First-principles data

compound, theory, remark, result
gas-phase reaction WMe5 → WMe4 + Me, r²SCAN-D4//PBE0-D3(BJ), -, BDE_298 155.1 kJ/mol
gas-phase reaction ZnCl(NHiPr) → ZnCl + NHiPr, ωB97M-V//PBE0-D3(BJ), not checked against measurements, BDE_298 316.0 kJ/mol; ΔG_r at 298 K and 1 bar 266 kJ/mol; ΔG_r at 500 K and 1 bar 230 kJ/mol; ΔG_r at 700 K and 1 bar 195 kJ/mol